Calculated properties

formula & case & functional & remark & result \\
\hline
beta-Si$_3$N$_4$ (0001) (clean surface) & Cl atom (bonded to Si) of intact adsorbed SiCl4, surface concentration Γ = 0.67 nm⁻² & HSE06 ΔSCF on r²SCAN+rVV10 geometries & its lab check passed, but had no case like this; the surface is metastable, as it has a lower form; at best metastable, as a reacted form is lower; less sure, as electrons probably drifted into a level that the hole pulls down & E$_B$(Cl 2p3/2) (adsorbate-free surface E$_{vac}$ = 0, calibrated to one experimental line) 205.92 eV \\
surface step RuO(acac)* → RuO* + acac* on the Ru(0001) surface & acac: acetylacetonate & optB88-vdW//rev-vdW-DF2 & this method puts whole depositions too far uphill & reaction energy E$_{rxn}$, non-interacting separate adsorbates 0.11 eV \\
polar orthorhombic Hf$_{0.5}$Zr$_{0.5}$O$_2$ (space group Pca2₁) & (101)-oriented film, ε = +1% (biaxial), one Hf$_{16}$Zr$_{16}$O$_{64}$ special quasirandom structure, monodomain, x1 along the long cell axis, x3 along P referenced to fluorite & r2SCAN & not checked against measurements & e33 piezoelectric coefficient -1.37 C/m2; e31 piezoelectric coefficient -2.16 C/m2; e32 piezoelectric coefficient -1.63 C/m2; e15 piezoelectric coefficient -0.33 C/m2; e24 piezoelectric coefficient 0.70 C/m2 \\
amorphous InGaZnO4 & In atom (bonded to 6 O; 3.53 Å from the defect) at interstitial H (charge -1; as a hydroxyl; nearest metals Ga at 2.2 Å, Ga at 2.5 Å, Ga at 2.7 Å, Zn at 2.8 Å and In at 3.0 Å) & HSE06 on r²SCAN geometries & such values missed their lab check, which had only other elements; a learned potential made the glass; metals trap two of the electrons, and in HSE06 such forms are almost never as stable as charge +1; includes a lasting rearrangement of the glass & ¹¹⁵In NMR quadrupolar coupling parameter C_Q -142 MHz \\
Mg-Sn co-doped wurtzite AlN with 16.7% Mg and 16.7% Sn on the cation sites & zero stress, one Al$_{32}$Mg$_8$Sn$_8$N$_{48}$ special quasirandom structure (SQS) & r2SCAN & - & c-axis longitudinal speed of sound under open-circuit conditions 9.08 km/s \\
WCl$_6$* → WCl$_5$* + Cl* on W(110) & - & r²SCAN+rVV10//rev-vdW-DF2 & the same calculation in rev-vdW-DF2 missed its lab check; it probably has a faster way to split & E$_{TS}$ − E$_{IS}$, with the adsorbed reactant as initial state 0.13 eV; TS energy vs. gas-phase reactant -3.67 eV \\
SiIN(C(CH3)(NCH(CH3)2))(CH(CH3)2) adsorbed on Ni-terminated δ-Ni2Si(100) (axes b < a < c) & - & r²SCAN+rVV10//rev-vdW-DF2 & the same calculation in rev-vdW-DF2 missed its lab check & formation energy w.r.t. CH$_4$(g), NH$_3$(g), SiH$_4$(g), HI(g) and H$_2$(g) 3.45 eV \\
non-crystalline In–Ga–Zn oxide with [In]:[Ga]:[Zn] = 3:1:1 & O atom (bonded to 1 In and 3 Zn; 2.74 Å from the defect) at an O vacancy (charge 0; the missing O was bonded to 1 In and 3 Zn; nearest metals In at 1.2 Å, Zn at 2.0 Å, Zn at 2.4 Å, Zn at 2.8 Å and Zn at 3.3 Å) & r2SCAN & such values missed their lab check; a learned potential made the glass & ¹⁷O NMR quadrupolar coupling parameter C_Q 1.63 MHz; EFG tensor asymmetry 0.20 \\
Cl impurity at the Σ9 (221)[1$\bar{1}$0] symmetric tilt grain boundary in face-centered cubic Rh & one segregated atom for every 0.87 nm² of boundary & PBEsol & only its sign in r2SCAN was checked against measurements & Rice-Wang embrittlement energy per solute atom, signed negative for embrittlers and positive for cohesion enhancers, solute at its lowest-energy site on either fracture surface -3.85 eV \\
reaction Mo(N(CH3)2)2* → Mo(CH3NCH2)(N(CH3)2)* + H* on Mo(321) & - & harmonic transition-state theory on RPBE//rev-vdW-DF2 & - & log10(k$_f$/s⁻¹) at 200 °C 7.2; log10(k$_f$/s⁻¹) at 300 °C 8.2; log10(k$_f$/s⁻¹) at 400 °C 8.8; log₁₀(k_−1/s⁻¹), reverse step, per site with θ = 1 for each reacting adsorbate, T = 300 °C -0.2 \\
SnI$_4$ adsorbed on the α-cristobalite SiO$_2$ (101) surface (4.9 single silanols nm⁻²) & undissociated, 0.61 molecules/nm² & ωB97M-V//r²SCAN+rVV10 & the same calculation in r2SCAN+rVV10 missed its lab check & adsorption energy E$_{ads}$ (negative = exothermic) -0.76 eV \\
surface reaction Al(CH$_3$)$_3$Cl(ads) + CoCl(ads) → Al(CH$_3$)$_2$Cl(ads) + Co(CH$_3$)Cl(ads) on Al/Co-terminated CoAl(110) & - & harmonic transition-state theory on r²SCAN+rVV10//rev-vdW-DF2 & the same calculation in rev-vdW-DF2 missed its lab check on barriers; the energy of spin polarization is rev-vdW-DF2's; the program warned about an electronic state; the path may rise further; only an estimate, as no saddle converged; the slab's lower magnetic state isn't used & log10 of the forward rate constant in site⁻¹ s⁻¹ at 200 °C and unit coverages 3.9; log10 of the forward rate constant in site⁻¹ s⁻¹ at 300 °C and unit coverages 5.3; log10 of the forward rate constant in site⁻¹ s⁻¹ at 400 °C and unit coverages 6.3; log₁₀(k_−1/s⁻¹), reverse step, per site with θ = 1 for each reacting adsorbate, T = 300 °C 0.0 \\